First-principles data

compound	system	method	remark	result
InP(110) (clean surface)	surface In atom (bonded to 3 P, and to N of the adsorbate; 0.4 Å below the adsorbate-free surface's top heavy atom) beside intact adsorbed pyridine, adsorbate coverage of 0.68 per nm²	r²SCAN ΔSCF on r²SCAN+rVV10 geometries	its lab check passed, but had no case like this; its calibration, in a metal, may not carry over	In 3d5/2 BE (vs. E_vac of the adsorbate-free surface, one-point calibration to experiment) 449.23 eV
InAs(110) (clean surface)	surface In atom (bonded to 3 As, and to S of the adsorbate; 0.2 Å below the adsorbate-free surface's top heavy atom) beside the adsorbed product of the step H2S → SH* + H* (H2S dissociates at a bond to H), adsorbate coverage of 0.64 per nm²	PBEsol ΔSCF on r²SCAN+rVV10 geometries	its lab check passed, but had no case like this; its calibration, in a metal, may not carry over; the product may have lower forms	In 3d5/2 BE (vs. E_vac of the adsorbate-free surface, one-point calibration to experiment) 448.89 eV
clean Pt(111)	In atom (in CH3In; bonded to C, and to 3 Pt of the surface) of reacted InMe3 (split into CH3In (on Pt) and 2 × CH3 (on Pt)), adsorbate coverage of 0.94 per nm²	PBEsol ΔSCF on r²SCAN+rVV10 geometries	its lab check passed, but had no case like this; its calibration, in a metal, may not carry over; other products may be lower	binding energy of the In 3d5/2 photoemission line (zero at the Fermi level, calibrated using one measured line) 443.88 eV
In₂O₃(111) (bixbyite, hydroxylated, bridging OH: 3.4 nm⁻²)	surface In atom (bonded to 5 O, and to S of the adsorbate; 1.4 Å below the adsorbate-free surface's top heavy atom; one of 2 alike) beside the adsorbed product of the step OH* + H2S → SH* + H2O, adsorbate coverage of 0.56 per nm²	HSE06 ΔSCF on r²SCAN+rVV10 geometries	its lab check passed, but had no case like this; its calibration, in a metal, may not carry over; the product may have lower forms	In 3d5/2 BE (vs. E_vac of the adsorbate-free surface, one-point calibration to experiment) 448.46 eV
Ru(0001), with a quarter layer of O in hcp hollows (2×2)	In atom (in C2H6In; bonded to 2 C, and to O of the surface) of the adsorbed product of the step InMe3 → InMe2* + Me*, coverage 0.99 per nm²	RPBE ΔSCF on r²SCAN+rVV10 geometries	its lab check passed, but had no case like this; its calibration, in a metal, may not carry over; the product may have lower forms	binding energy of the In 3d5/2 photoemission line (zero at the Fermi level, calibrated using one measured line) 445.38 eV
hydroxylated rutile SnO₂(110) (OH_t 4.7 nm⁻², OH_br 4.7 nm⁻²)	In atom (in CH4InO; bonded to O and C, and to 2 O of the surface) of the adsorbed product of the step O-InMe2* + H2O → O-InMe(OH)* + CH4 (earlier: InMe3 binds at O-H and loses Me as CH4), adsorbate coverage of 0.78 per nm²	HSE06 ΔSCF on r²SCAN+rVV10 geometries	its lab check passed, but had no case like this; its calibration, in a metal, may not carry over; the product may have lower forms	In 3d5/2 BE (vs. E_vac of the adsorbate-free surface, one-point calibration to experiment) 450.72 eV